First-principles data

Mo2RuAl5 (P4/mmm), neutral Al-on-Mo antisite defect (Al_Mo) (next to 12 Al), 32-atom cell
functional: mBEEF
N(E) within ~0.4 eV of EF: 0.592 states/eV per atom

La5Ir2Sn (Fmmm), neutral Sn self-interstitial (Sn_i), 32-atom cell, from the pure elements
functional: DFT-HSE06
remark: doubtful: it includes the strain energy of another functional's geometry
formation energy: -0.4 eV